At the r2SCAN level, a vacancy of O next to interstitial H in InGaZnO4 (space group P2/m) (Ga and Zn ordered in rows, charge +1, Cs symmetry) shows a bond length H-Ga (at the defect, 84-site cell, one k-point) of 1.787 Å and a net spin moment of 0 μB. At the HSE06 at r2SCAN's lattice level, a hydrogen interstitial in zinc blende AsGa (charge -1, C3v symmetry) shows a bond length H-Ga (at the defect, 64-site cell, one k-point) of 1.666 Å.